Computed values

At the PET-OMat-S (machine-learned potential) level, Zr5CN4 [C2/m] shows an atomic volume of 12 Å^3/atom.

At the PBE level, CaYAl8 [No. 65] shows a density of states within about 0.2 eV of the Fermi energy of 0.538 states/eV per atom.

According to r2SCAN, ordered NbS1.25Se0.75 [No. 156] (under biaxial strain of +3% in the (0001) plane) (remark: doubtful) has a density of states within about 0.4 eV of the Fermi energy of 0.699 states/eV per atom.

At the rev-vdW-DF2 level, Sn7CdO8 [No. 8] shows a density of 6.402 g/cm³, a mean distance to the closest neighbouring atom of 2.170 Å, a cell length a of 5.188 Å, a unit-cell parameter b of 4.578 Å, a lattice parameter c of 23.47 Å and a lattice angle β of the conventional cell of 94.39 °.

According to CHGNet 0.3.0 (machine-learned potential), ordered Zr0.5Ti0.5O2 [No. 65] (+1.5% shear, axes [100] and [001]) has a strain energy of 0.857 meV atom⁻¹ and a σ_shear of 1.564 GPa.

According to PW91, La2FeSiO6 [P-1] (remark: not the ground state) has a net magnetization of 0.4 Bohr magnetons per atom.

At the PBEsol level, ordered Mg0.25Cd0.5Hg0.25Te [No. 6] shows a calculated Eg (direct) of 0.789 eV.

At the GFN1-xTB (tight binding) level, W3MoS2Se6 [Pm] (+3% uniaxial strain along [010]) shows an atomic volume of 19 Å^3/atom.

At the PET-OMat-S (machine-learned potential) level, Li2RhGa [No. 216] (under biaxial strain of +3% in the (001) plane) shows a strain energy of 6.292 meV atom⁻¹ and a ⟨σ∥⟩ (tension positive) of 2.574 GPa.

At the LDA level, ordered In0.5Al0.5P0.5Sb0.5 [No. 25] shows an E_f of -0.2 eV atom⁻¹.

At the LDA level, SnZrNb2S8 [No. 156] shows a density of states within about 0.4 eV of the Fermi energy of 0.347 states/eV per atom.

At the HSE06@PBE level, La3YO6 [No. 148] (under biaxial strain of -1% in the (0001) plane) shows a calculated Eg (direct) of 5.641 eV.

According to PBE, AlBNAs [P3m1] (remark: doubtful: it includes the strain energy of another functional's geometry) has an E_f of 0.1 eV atom⁻¹.

At the PBE level, Lu6Ni2Ga [Immm] shows a largest on-site spin moment of 0.000 Bohr magnetons.

At the SCAN level, Mg2PCl [No. 156] shows an atomic volume of 21 Å^3/atom.

At the PBEsol level, GaP [R-3m] shows a θD from elastic constants of 422.3 K. In the lab, GaP (F-43m) shows a Debye temperature of 436 K (calorimetric, low-temperature limit).